tetragonal STO, (Va_{O} + Mg_{Ti}) complex, charge +1, spin 1/2, on the O site with 4 Sr and 2 Ti at a mean 2.49 Å, about C1 symmetry, nucleus: Sr with 12 O at 2.63 to 2.93 Å, 2.89 Å from the atom with the most spin
functional: HSE06
remark: this charge is never the stable one; some of the distortion may be the host's own; the sign means little, as η is near 1
⁸⁷Sr quadrupolar coupling constant CQ: 21.6 MHz
nuclear quadrupole coupling asymmetry η: 0.92